Crystal & Symmetry & System & Method & Remark & Result \\
\hline
amorphous 2:1:3 indium-gallium-zinc oxide & - & H atom (neighbours Zn at 1.66 Å (which has 2 O), In at 1.79 Å (5 O); nearest O at 2.62 and 2.64 Å) at an O vacancy with one H 3.0 Å away (charge 0; as H on metal; the missing O was bonded to 2 In and 2 Zn; the metals nearest to the vacant site are In at 1.8 Å, Zn at 2.1 Å, Zn at 2.1 Å, Zn at 2.5 Å and Zn at 3.4 Å) & LAK on r²SCAN geometries & not checked against measurements; a learned potential made the glass; the structure isn't a minimum in HSE06; this form is never the stable one in HSE06 & Fermi contact term of the ¹H hyperfine interaction 18.8 MHz; principal ¹H hyperfine coupling constant of least magnitude 17.1 MHz; intermediate-magnitude principal value of the ¹H hyperfine tensor 17.6 MHz; ¹H HFCC (largest-magnitude principal component) 21.6 MHz \\
α-cristobalite SiO2(101) with 4.9 single silanols per nm² & - & reaction O-GaMe2* + MeNH2 → O-GaMe(NHMe)* + CH4 (co-reactant's ligand exchange; following O-H* + GaMe3 → O-GaMe2* + CH4; the grafted Ga is bonded to one O and one OH of the surface), 1.63 nm² cell & transition-state theory on RPBE//r²SCAN+rVV10 & r2SCAN+rVV10 missed its lab check on barriers & log10 of the first-order rate constant in s⁻¹ for barrier crossing from the adsorbed state at 100 °C -4.0; log10 of the first-order rate constant in s⁻¹ for barrier crossing from the adsorbed state at 200 °C -0.6; log10 of the first-order rate constant in s⁻¹ for barrier crossing from the adsorbed state at 300 °C 1.6; log10 of the first-order rate constant in s⁻¹ for barrier crossing from the adsorbed state at 400 °C 3.1 \\
step SiH$_3$CH$_3$* → CH$_3$* + SiH$_3$* on the tetragonal polymorph of MoSi$_2$, (110) facet, Mo/Si-terminated & - & - & RPBE//rev-vdW-DF2 & - & reaction barrier measured from the adsorbed reactant 1.21 eV; transition-state energy referenced to the vapour-phase reactant 0.67 eV \\
P diffusion along the Σ5 (001) twist grain boundary in fcc Ir & - & - & GGA-PBEsol & the same calculation in r2SCAN missed its lab check & substitutional phosphorus energy relative to the most stable phosphorus state there 0.00 eV; E(P_Ir + V_Ir pair) − E(most stable P state there) 0.80 eV; relative stability of the P interstitial/interstitialcy (energy above the lowest-energy P state there) 0.38 eV \\
cubic Y2O3 & Ia-3 & vacancy of Y, on the Y site with 6 O neighbours at a mean 2.28 Å, net spin 0 μB at charge -1 and 1 μB at charge -2, in a metastable form at charge -2 & HISS & one charge is never the lowest (negative U); a lower electronic state was found; one vibration describes it poorly; the host also self-traps holes; from an extrapolated curve; such barriers missed their lab check, and real ones can be far lower & Marcus barrier height for hole trapping at the defect with charge -2 0.20 eV \\
gaseous W(CO)5(CNMe) & - & name: pentacarbonyl(methyl isocyanide)tungsten & binary-encounter-Bethe (BEB) theory on G0W0 levels//ωB97X-D3(BJ) & not checked against measurements & total electron ionization cross section at 50 eV 26.4 Å²; total electron ionization cross section at 70 eV 28.5 Å²; total electron ionization cross section at 100 eV 28.3 Å²; total electron ionization cross section at 200 eV 23.4 Å²; total electron ionization cross section at 500 eV 14.2 Å²; total electron ionization cross section at 1000 eV 8.71 Å² \\
c-In$_2$O$_3$ & - & $\mathrm{Hf_{In}}$-$\mathrm{N_{O}}$ associate, most stable configuration of each charge state & HSE & not checked against measurements & relaxation volume in charge state 0 0.6 Å3; lowest (most negative or least positive) strain derivative of the formation energy among defect orientations, (001) biaxial tension, q = 0 -16 meV/%; (dE_f/dε_∥)_max over orientations, (001) biaxial strain, tension positive, q = 0 1 meV/%; strain derivative of the defect formation energy for uniaxial stress along [110] (tensile strain positive), charge state 0, minimum over defect orientations -12 meV/%; dE_f/dε for uniaxial stress ∥ [110] (ε > 0 in tension, q = 0, max. over orientations) 6 meV/% \\
the gas-phase ligand exchange Nb(N(CH3)2)5 + Al(CH3)3 → Nb(N(CH3)2)4(CH3) + Al(N(CH3)2)(CH3)2 & - & - & transition-state theory with Eckart tunneling on ωB97M-V//ωB97X-D3(BJ) & not checked against measurements; overstated, as the saddle lies below the reactants & high-pressure-limit log₁₀(reaction efficiency per collision) at 100 °C -5.2; high-pressure-limit log₁₀(reaction efficiency per collision) at 200 °C -5.9; high-pressure-limit log₁₀(reaction efficiency per collision) at 300 °C -6.3; high-pressure-limit log₁₀(reaction efficiency per collision) at 400 °C -6.6 \\
amorphous In-Ga oxide (In:Ga = 2:1) & - & O atom (neighbours Ga at 1.90 Å (which has 6 O), Ga at 1.93 Å (5 O), In at 2.06 Å (6 O)), defect-free, quenched sample 2, 1 eV broadening, energy scale calibrated to ZnO's measured peak & r²SCAN with half a core hole & such values missed their lab check; a learned potential made the glass & X-ray absorption onset E$_{onset}$ at the O K edge (0.25 Mb criterion) 532.05 eV; centroid energy of the O K-edge absorption spectrum between 528 and 548 eV 539.38 eV; oxygen K-edge absorption peak energy (1st of 3 peaks) 534.4 eV; energy position of oxygen K-edge XANES peak 2 of 3 538.0 eV; hν at O K-edge XAS peak 3 of 3 541.9 eV \\
hafnon (HfSiO$_4$) & - & $\mathrm{Si_{Hf}}$-$\mathrm{V_{Hf}}$ associate, charge -1, spin 1/2, about C1 symmetry, nucleus: Si with 4 O at 1.62 to 1.63 Å, 3.49 Å from the atom with the most spin & HSE & the isotropic part lacks core polarization & eigenvalue of A(²⁹Si) closest to zero 0.15 MHz; ²⁹Si principal hyperfine coupling constant (intermediate in magnitude) 1.21 MHz; ²⁹Si principal hyperfine coupling constant of largest magnitude 1.26 MHz \\
alpha-quartz GeO2 & P3121 & Li on Ge's site & r²SCAN & - & distance between Li and its nearest neighbor O in the -3 charge state 1.94 angstrom; lithium displacement from the lattice site in the -3 charge state 0.28 angstrom \\
transformation of Si(OH)$_3$(OSc(OH)$_2$(H$_2$O)) into Sc(OH)$_2$(OOH)(H$_2$O) and Si(OH)$_4$ by reaction with H$_2$O$_2$ under aqueous conditions & - & in pure water, 1 M undissociated molecules, continuum solvation only & r²SCAN-D4/SMD//B3LYP-D4 & checked against only a few measurements & Gibbs free energy of reaction at 25 °C -1.6 kJ/mol \\
amorphous gallium zinc oxide with an atomic Ga:Zn ratio of 2:1 & - & O atom (bonded to 3 Ga; 3.50 Å from the defect) at an O vacancy (charge 0; the missing O was bonded to 2 Ga and 1 Zn; nearest metals Ga at 1.4 Å, Ga at 1.6 Å, Zn at 2.4 Å, Ga at 3.1 Å and Ga at 3.3 Å) & HSE06 on r²SCAN geometries & such values missed their lab check; a learned potential made the glass & ¹⁷O quadrupole coupling C_Q (eQV_zz/h) 5.46 MHz \\
amorphous gallium zinc oxide with an atomic Ga:Zn ratio of 1:1 & - & O atom (bonded to 3 Ga; 2.60 Å from the defect) at an O vacancy holding two H (charge +2; as one H on metal and a hydroxyl; the missing O was bonded to 2 Ga and 1 Zn; nearest metals Ga at 1.7 Å, Ga at 1.9 Å, Zn at 2.3 Å, Zn at 2.7 Å and Ga at 3.4 Å) & HSE06 on r²SCAN geometries & such values missed their lab check; a learned potential made the glass & ¹⁷O quadrupole coupling C_Q (eQV_zz/h) 4.61 MHz \\
amorphous indium zinc oxide with an atomic In:Zn ratio of 1:2 & - & In atom (bonded to 5 O at 2.09 to 2.20 Å), defect-free quenched configuration #3 & r²SCAN & such values missed their lab check, which had only other elements; a learned potential made the glass & ¹¹⁵In quadrupolar coupling constant C_Q 273 MHz; asymmetry η$_Q$ of the quadrupole coupling tensor 0.41 \\
the reaction CH3C(CH2)(CH3)NH2* → CH3C(CH)(CH3)NH2* + H* on Co(0001) & - & - & RPBE//rev-vdW-DF2 & not checked against measurements & ΔE of reaction with adsorbates at infinite separation -0.13 eV \\
orthorhombic NiSi & Pnma & As_Si–As_Si defect pair, MnP prototype, 96 atoms in the defect-free supercell & PBEsol on rescaled r²SCAN geometries & not checked against measurements; only an order of magnitude, with no vibrational entropy & common logarithm of the equilibrium pair formation constant at 100 °C (pairs over the product of unbound solutes, each normalised per host atom, at infinite dilution) 0.8; common logarithm of the equilibrium pair formation constant at 400 °C (pairs over the product of unbound solutes, each normalised per host atom, at infinite dilution) 0.7 \\
reaction WOCl4* + Si* → WOCl3* + SiCl* on Si-terminated tetragonal WSi2(112) precovered with 12.1 O per nm² & - & supercell area of 1.24 nm² & harmonic transition-state theory on optB88-vdW//rev-vdW-DF2 & the same calculation in rev-vdW-DF2 missed its lab check on clean surfaces' barriers; the surface itself rearranges; the layer rearranges into a higher form than its reference, and a lower one may exist; an adsorbed state may be short-lived; the barrier may be far too high, as the path may not begin at the reactant's lowest pose; may include a further rebuilding of the surface; a lower path may have been missed & log10 of the reverse rate constant in s⁻¹ at 300 °C, per site at unit coverages -19.1 \\
amorphous indium zinc oxide with an atomic In:Zn ratio of 2:1 & - & Zn atom (neighbours O at 1.87, 1.95 and 2.16 Å; H at 1.60 Å; nearest metal Zn at 2.61 Å; 1.6 Å from the defect) at an O vacancy holding two H (charge 0; as two H on metals; the missing O was bonded to 1 In and 2 Zn; nearest metals Zn at 2.0 Å, In at 2.1 Å, Zn at 2.3 Å, In at 3.4 Å and In at 3.4 Å) & LAK ΔSCF on r²SCAN geometries & not checked against measurements; a learned potential made the glass & Zn 2p core-level binding energy shift relative to the Zn average in the defect-free film 0.28 eV \\
gaseous Mo(PMe3) & - & name: (trimethylphosphine)molybdenum & r²SCAN-D4//ωB97X-D3(BJ) & not checked against measurements; a ground state's spin is unsure & EA (adiabatic, anion made up of loosely associated fragments) 0.08 eV \\
Ga$_2$O$_3$ with an amorphous structure & - & Ga atom (bonded to 4 O; 3.78 Å from the defect) at an O vacancy (charge +2; the missing O was bonded to 2 Ga; nearest metals Ga at 2.5 Å, Ga at 2.9 Å, Ga at 3.2 Å, Ga at 3.4 Å and Ga at 3.6 Å) & HSE06 on r²SCAN geometries & such values missed their lab check; a learned potential made the glass; includes a lasting rearrangement of the glass & nuclear quadrupole coupling constant C_Q of ⁷¹Ga -18.4 MHz \\
NH$_2$ on Ru(10$\bar{1}$5) at an initial Cp coverage of 1.8 nm⁻² & - & supercell area of 1.69 nm² & RPBE//rev-vdW-DF2 & the same calculation in rev-vdW-DF2 missed its lab check on clean surfaces; the clean surface's cell may differ in width & coverage-induced change in adsorption energy from the clean surface (positive if weaker) 0.23 eV \\
a-SiOC (9 at.% C, H-free, Si$_{42}$C$_{10}$O$_{64}$ supercell) & - & reaction Si-O + CH3OH → Si-OCH3 + H-O of one molecule with one Si-O bond, r(Si–O) = 1.68 Å, θ(Si–O–Si) = 125°, one bond selected for low E$_{product}$, attacked Si CN = 3 (O) + 1 (C), leaving O CN = 2 (Si) & PBE0-D3(BJ) on r²SCAN+rVV10 geometries & not checked against measurements; the glass is a bond-switching model & pre-reactive complex energy relative to the separated reactants (free molecule and empty glass) -0.56 eV \\
aqueous cleavage of the Si-C bond of SiF3-CH2SiH3 (a cluster model of SiC or SiCO) by F⁻ with NH4⁺ & - & extra explicit H2O: 3, etchant: 1 mol/L, preassociated, mechanism: associative & B3LYP-D4/C-PCM & this method missed its lab check & Gibbs free energy increase at 25 °C between the two points that define the ωB97M-V barrier 138.9 kJ/mol \\
B on Si's site near the interface of pseudomorphic Si0.75Ge0.25 on Si(001) & - & 7.5 Å into the Si from interface 1 & r²SCAN & one site in one model; shallow levels aren't counted & thermodynamically stable charge state for all Fermi levels in the Si$_{0.75}$Ge$_{0.25}$ gap -1 e \\
orthorhombic Mo$_2$C & Pbcn & Au in solid solution, chemical potentials bounded by the elemental phases or spontaneous vacancy formation, competing compounds not considered & optB86b-vdW on r²SCAN geometries & the same calculation in r2SCAN missed its lab check & equilibrium E$_a$ for Mo-vacancy-assisted diffusion from the ground-state site, Mo-rich 5.12 eV; activation energy for Mo-vacancy-mediated diffusion at equilibrium under C-rich conditions, referenced to the most stable site 4.84 eV \\
C & Fd-3m & N on C's site next to Si on C's site, charge 0, spin 1/2, about Cs symmetry, nucleus: C with 3 C at 1.48 to 1.49 Å, with the most spin & HSE & - & smallest-magnitude principal value of the ¹³C hyperfine tensor 115 MHz; A(¹³C) principal value (second largest in magnitude) 115 MHz; largest-magnitude principal value of the ¹³C hyperfine tensor 324 MHz; core-polarization contribution to the ¹³C isotropic hyperfine coupling constant -83.3 MHz \\
4-atom Ni cluster on the bare, p(2×2)-reconstructed Si(100) surface with buckled dimers & - & unreacted with the surface & GGA-PBEsol & the same calculation in r2SCAN+rVV10 missed its lab check; an atom lies within the surface; may include a change of the surface itself; the lowest form lies wholly beneath the top layer; rests on an intact structure that is metastable against reacting with the surface; the flat form may be barely stable, or a saddle; the flat form isn't level & relative energy of the upright or heaped isomer with respect to the flat-lying isomer 1.73 eV \\
Si dangling bond (backed by two O and one Si) with Al in place of the Si near the interface of SiO2 on Si(001) (model 2) & - & at a depth of 0.9 Å in amorphous SiO$_2$ from interface 1 & HSE & one site in one model; shallow levels aren't counted; the defect moves or rebonds away from this site; the carrier is trapped on other atoms nearby & equilibrium trap charge state with E$_F$ at E$_v$ of Si 0.00 e; defect charge state with the Fermi level at the Si conduction band edge -1 e \\
monoclinic HfO$_2$ & P2$_1$/c & $\mathrm{La_{Hf}}$-$\mathrm{Nb_{Hf}}$ associate, charge -1, spin 1/2, about C1 symmetry, nucleus: Hf with 7 O at 2.06 to 2.26 Å, 3.42 Å from the atom with the most spin & HSE & hardly checked against measurements for such a metal; the isotropic part lacks core polarization & ¹⁷⁷Hf A-tensor eigenvalue of smallest magnitude 6.12 MHz; ¹⁷⁷Hf A-tensor eigenvalue of intermediate magnitude 6.40 MHz; largest-magnitude principal value of the ¹⁷⁷Hf hyperfine tensor 6.73 MHz \\
rutile SnO$_2$ & - & $\mathrm{Al_{Sn}}$-$\mathrm{Ta_{Sn}}$ associate, charge +1, spin 1/2, about Cs symmetry, nucleus: Sn with 6 O at 2.01 to 2.21 Å, 2.21 Å from the atom with the most spin & PBEsol on HSE06 geometries & - & net spin within the atom's Voronoi cell -0.005 electrons \\
gas-phase ligand exchange Mo((CH3)3CN)2(N(CH3)2)2 + SiH2Cl2 → Mo((CH3)3CN)2(N(CH3)2)Cl + SiH2ClN(CH3)2 & - & - & r²SCAN-D4//ωB97X-D3(BJ) & not checked against measurements & molar reaction enthalpy Δ$_r$H at T = 298 K -56.0 kJ/mol \\